## N at a subsurface interstitial site of Al-terminated Al3Ti(110), nitrogen overlayer of 5.7 atoms/nm² (4 per cell), most loosely bound atom at its most stable interstitial site within a depth of 2.15 Å, others left adsorbed
rev-vdW-DF2 results
greatest distance moved by a host atom under the combined influence of the cell's N atoms: 0.74 Å
elastic energy stored in the cell's host lattice by all its nitrogen atoms: 2.47 eV

## N adatom on Ru(10-10), N coverage 10.1 atoms/nm² (7 per cell), most weakly bound adatom at its most stable site, the rest staying adsorbed
rev-vdW-DF2 results
remark: metastable, as a structure with two adatoms bonded lies lower
greatest distance moved by a host atom under the combined influence of the cell's N atoms: 1.03 Å
elastic energy stored in the cell's host lattice by all its nitrogen atoms: 3.02 eV